First-principles data

At the DFT (r2SCAN) level, MoMn$_3$S$_6$ in P$\bar{1}$, no. 2 shows an enthalpy of formation of -0.82 eV/atom. According to r2SCAN+rVV10, the (112) surface of DySe2 in P4/nmm (remark: perhaps lowered by a distortion) has a surface energy γ of 0.75 J/m^2. According to DFT (r2SCAN), Ti2Ge in Pnma has a crystal density of 5.66 g/cm³, a formation energy ΔE$_{cp}$ relative to the most competing phases of 37 meV atom⁻¹, an atomization energy per atom of 5.05 eV/atom and an electronic DOS g(E$_F$) of 0.49 per eV per atom. According to r2SCAN+rVV10, Pd$_4$S in P$\bar{4}$2$_1$c, no. 114 has a G of 43 GPa and a modulus of elasticity in tension of 120 GPa. According to DFT (r2SCAN), Tm4SnSe3 in I4/mmm has a crystal density of 8.82 g/cm³, a formation energy ΔE$_{cp}$ relative to the most competing phases of 21 meV atom⁻¹ and an electronic DOS g(E$_F$) of 0.31 per eV per atom. At the DFT (r2SCAN) level, a RhNiAs(112) slab in Pnma, no. 62 (spin-restricted) shows a surface energy γ of 1.36 J/m^2. At the hybrid DFT (HSE06) level, MgGa2Te4 in I-4 shows a computed direct band gap of 2.37 eV, a computed energy gap including spin-orbit interaction of 1.97 eV, a crystal density of 4.89 g/cm³ and a formation energy ΔE$_{cp}$ relative to the most competing phases of -10 meV atom⁻¹. According to DFT (r2SCAN), a Bi$_3$LaTe$_6$(10$\bar{1}$) slab in P2$_1$/m, no. 11 has an IP of 4.45 eV.